Computed values

Compound; Symmetry; Case; measured; Method; Remark; Result
rock-salt SnTe; Fm-3m; -; bulk modulus 44.7 GPa (cubic, single crystal, 150 K, from single-crystal elastic constants); r2SCAN; -; compression modulus 44 GPa
LuZn3PAs2; P-6m2; -0.5% uniaxial strain along [0001]; -; rev-vdW-DF2; -; atomic volume 25.4 Å³ per atom
tungsten rhenium oxide (WReO6); P4/mmm, tetragonal; -1.5% (110) biaxial strain; -; WC; -; atomic volume 13.3 Å³ per atom
LaAl3C3; P63/mmc; -; -; PET-MAD-S 1.6 (machine-learned potential); -; formation enthalpy -0.31 eV atom⁻¹
ordered Hg0.5Cd0.5Se0.5Te0.5; I-4m2, tetragonal; -; -; PBEsol; -; formation enthalpy -0.31 eV atom⁻¹
NiO (nickelous oxide); Fm-3m, cubic; -; band gap 3.85 eV (p-type); r2SCAN+rVV10; not the ground state; calculated bandgap 0.79 eV
ZrTiO4; I-4m2; -1% biaxial strain in the (001) plane; ZrTiO4 (Pbcn): refractive index 2.2 (film, at 500 nm); LDA; -; "average ε∞ 5.587; static refractive index n(0) averaged over directions 2.364; ne − no -0.159"
Al3B3N4As2; P3m1, trigonal; lattice fixed to that of Al3B3N4P2; -; rVV10; -; DOS near EF (about ±0.4 eV) 0.126 states/eV per atom
HgSnGeO; R3m, rhombohedral; -; -; r2SCAN; -; DOS near EF (about ±0.2 eV) 0.144 states/eV per atom
HfZr2NbN4; R3m; +0.75% uniaxial strain along [0001]; -; PBEsol; -; "DOS near EF (about ±0.2 eV) 0.367 states/eV per atom; elastic strain energy 0.624 meV atom⁻¹; uniaxial stress (+ tensile, − compressive) 2.369 GPa"
HfZr3O8; Amm2; -; -; HSE06@PBE; -; calculated bandgap 6.16 eV
In4P3As; Amm2; -; -; PBEsol; -; "polycrystalline shear modulus in the Voigt-Reuss-Hill approximation 30.79 GPa; modulus of elasticity (Hill average) 79.59 GPa; Poisson's ratio from the Hill-averaged bulk and shear moduli 0.292; empirically estimated Vickers hardness 4.650 GPa; polycrystalline longitudinal sound velocity 4.584 km/s"
ordered Ge0.5Si0.5O2; I-4, tetragonal; -; -; PBEsol; -; "polycrystalline shear modulus in the Voigt-Reuss-Hill approximation 23.10 GPa; modulus of elasticity (Hill average) 53.48 GPa; single-crystal elastic constant C11 68.20 GPa; single-crystal elastic constant C12 -17.59 GPa; single-crystal elastic constant C13 20.35 GPa"
Zn3MoN4; Pmn21; -; -; r2SCAN; -; calculated bandgap 2.45 eV
Ba4PbZr5O15; P4/mmm; -; -; MACE-MPA-0 (machine-learned potential); -; formation enthalpy -3.21 eV atom⁻¹
MgSnSSe; R3m, rhombohedral; -; -; PBE; -; formation enthalpy -0.81 eV atom⁻¹